Computed values

At the PET-MAD-S 1.6 (machine-learned potential) level, pyrite-type SnO2 (space group Pa-3) (+1% uniaxial strain along [111], other dimensions held) shows a wavenumber of the lowest-lying optical phonon at the Brillouin zone centre (negative if imaginary) of 109.0 cm^-1.